- Li3B4N5 (Cm): r²SCAN V/N 8.9 Å^3/atom
- Gd2MgSiO6 (P21/c): GGA-PBE ΔH_f -3.09 eV atom⁻¹
- monoclinic SrCoSi2O6 (No. 15): r2SCAN+U maximum local moment m_max 2.64 μ_B, μ_0M_s 0.00 T, ferromagnetic stabilization energy relative to the lowest competing magnetic order -2 meV per magnetic atom
- cubic Tl3PaSe4 (No. 217): r2SCAN+rVV10 magnetization M 0.00 μB per atom
- tetragonal TaNiPt (No. 107): r²SCAN magnetization M 0.00 μB per atom
- tetragonal CaLa4As2Te (No. 140): GGA-PBE magnetization M 0.06 μB per atom
- tetragonal LiBaAgS2 (No. 119): HSE06 computed energy gap 2.30 eV
- tetragonal LiMnN (No. 129): r²SCAN magnetization M 0.00 μB per atom
- orthorhombic K2HfP2 (No. 72): GGA-PBE V/N 32.1 Å^3/atom
- rhombohedral Rb3VCl6 (No. 166): r2SCAN+U maximum local moment m_max 1.76 μ_B, μ_0M_s 0.00 T, ferromagnetic stabilization energy relative to the lowest competing magnetic order 0.0 meV per magnetic atom
- tetragonal PdTl5Pb2 (No. 87): r²SCAN V/N 28.4 Å^3/atom
- cubic SnB6 (No. 221), no spin: GGA-PBE volumetric mass density 4.11 g/cm^3, cohesive energy per atom 5.64 eV atom⁻¹
- Sr2NiTaO6 (C2/c): r2SCAN+U V/N 12.1 Å^3/atom
- trigonal NaCo2Al3O9 (No. 147): r²SCAN (remark: the magnetic order is undecided) magnetization M 0.13 μB per atom
- tetragonal Mn2NiPd (No. 123): GGA-PBE magnetization M 0.00 μB per atom
- trigonal FeTiS2 (No. 164): r2SCAN+rVV10 ΔH_f -1.09 eV atom⁻¹